Nb2HfCN2 (I4/mmm) by DFT-PBE → volume 11 Å³ per atom
W4Se5Te3 (P3m1) by SevenNet-0+D3(BJ) (machine-learned potential) → volume 22 Å³ per atom